DFT results

Calculations on the Na–P pair (neutral atoms, isolated) (lowest-energy state found, ratio of the interatomic potential to the unscreened nuclear repulsion) with scalar-relativistic r²SCAN (remark: not checked against measurements) yield a φ(r = 0.1 Å) of 0.513, a φ(r = 0.125 Å) of 0.451, a φ(r = 0.15 Å) of 0.399, a φ(r = 0.2 Å) of 0.315, a φ(r = 0.25 Å) of 0.248 and a φ(r = 0.3 Å) of 0.198.

With scalar-relativistic r²SCAN, we obtain for an isolated pair of neutral Ba and Pb atoms (lowest electronic state found, the interaction energy over the bare nuclei's repulsion) (remark: not checked against measurements; lacks spin-orbit coupling, which matters here) a φ(r = 2 Å) of 0.000255, a φ(r = 2.2 Å) of 0.000110, a φ(r = 2.4 Å) of 3.13e-05, a φ(r = 2.6 Å) of -1.96e-05 and a φ(r = 2.8 Å) of -4.98e-05.

With scalar-relativistic r²SCAN, we obtain for the Mg–Y pair (neutral atoms, isolated) (lowest-energy state found, ratio of the interatomic potential to the unscreened nuclear repulsion) (remark: not checked against measurements) a φ(r = 0.5 Å) of 0.0723, a φ(r = 0.6 Å) of 0.0490, a φ(r = 0.7 Å) of 0.0339, a φ(r = 0.8 Å) of 0.0246, a φ(r = 0.9 Å) of 0.0187 and a φ(r = 1 Å) of 0.0145.

Calculations on the Mn–Xe pair (neutral atoms, isolated) (lowest-energy state found, ratio of the interatomic potential to the unscreened nuclear repulsion) with scalar-relativistic r²SCAN (remark: not checked against measurements) yield a φ(r = 2.2 Å) of 0.000253, a φ(r = 2.4 Å) of 0.000159, a φ(r = 2.6 Å) of 0.000105, a φ(r = 2.8 Å) of 7.2e-05, a φ(r = 3 Å) of 4.95e-05 and a φ(r = 3.25 Å) of 3.05e-05.

Calculations on the He–Ca pair (neutral atoms, isolated) (lowest-energy state found, ratio of the interatomic potential to the unscreened nuclear repulsion) with scalar-relativistic r²SCAN (remark: not checked against measurements) yield a φ(r = 3.25 Å) of 0.000664, a φ(r = 3.5 Å) of 0.000470 and a φ(r = 3.75 Å) of 0.000324.

With scalar-relativistic r²SCAN, we obtain for the Tc–Bi pair (neutral atoms, isolated) (lowest-energy state found, ratio of the interatomic potential to the unscreened nuclear repulsion) (remark: not checked against measurements; r2SCAN's free Tc atom has a configuration that isn't the lowest in CCSD(T); lacks spin-orbit coupling, which matters here) a φ(r = 2 Å) of 8.94e-05, a φ(r = 2.2 Å) of -3.23e-05 and a φ(r = 2.4 Å) of -8.72e-05.

Calculations on an isolated pair of neutral Zr and Xe atoms (lowest electronic state found, the interaction energy over the bare nuclei's repulsion) with scalar-relativistic r²SCAN (remark: not checked against measurements; r2SCAN's free Zr atom has a configuration that isn't the lowest in CCSD(T)) yield a φ(r = 1.1 Å) of 0.00669, a φ(r = 1.2 Å) of 0.00508, a φ(r = 1.3 Å) of 0.00388, a φ(r = 1.4 Å) of 0.00294, a φ(r = 1.5 Å) of 0.00220 and a φ(r = 1.6 Å) of 0.00165.

Calculations on the Ne–Xe pair (neutral atoms, isolated) (lowest-energy state found, ratio of the interatomic potential to the unscreened nuclear repulsion) with scalar-relativistic r²SCAN (remark: this method missed its lab check on noble gases' repulsion below 80 eV) yield a φ(r = 0.2 Å) of 0.248, a φ(r = 0.25 Å) of 0.191, a φ(r = 0.3 Å) of 0.152, a φ(r = 0.35 Å) of 0.124, a φ(r = 0.4 Å) of 0.101 and a φ(r = 0.45 Å) of 0.0822.

Calculations on the Cl–Rb pair (neutral atoms, isolated) (lowest-energy state found, ratio of the interatomic potential to the unscreened nuclear repulsion) with scalar-relativistic r²SCAN (remark: not checked against measurements) yield a φ(r = 1.8 Å) of 0.000927, a φ(r = 2 Å) of -1.92e-05 and a φ(r = 2.2 Å) of -0.000631.

With scalar-relativistic r²SCAN, we obtain for the Nb–Ta pair (neutral atoms, isolated) (lowest-energy state found, ratio of the interatomic potential to the unscreened nuclear repulsion) (remark: not checked against measurements; lacks spin-orbit coupling, which matters here) a φ(r = 1.1 Å) of 0.00323, a φ(r = 1.2 Å) of 0.00211, a φ(r = 1.3 Å) of 0.00134, a φ(r = 1.4 Å) of 0.000804, a φ(r = 1.5 Å) of 0.000444 and a φ(r = 1.6 Å) of 0.000204.

With scalar-relativistic r²SCAN, we obtain for the Sc–Se pair (neutral atoms, isolated) (lowest-energy state found, ratio of the interatomic potential to the unscreened nuclear repulsion) (remark: not checked against measurements) a φ(r = 0.25 Å) of 0.189, a φ(r = 0.3 Å) of 0.148, a φ(r = 0.35 Å) of 0.119, a φ(r = 0.4 Å) of 0.0972, a φ(r = 0.45 Å) of 0.0770 and a φ(r = 0.5 Å) of 0.0613.

Calculations on the Cr–I pair (neutral atoms, isolated) (lowest-energy state found, ratio of the interatomic potential to the unscreened nuclear repulsion) with scalar-relativistic r²SCAN (remark: not checked against measurements) yield a φ(r = 0.3 Å) of 0.132, a φ(r = 0.35 Å) of 0.104, a φ(r = 0.4 Å) of 0.0838, a φ(r = 0.45 Å) of 0.0683, a φ(r = 0.5 Å) of 0.0553 and a φ(r = 0.6 Å) of 0.0360.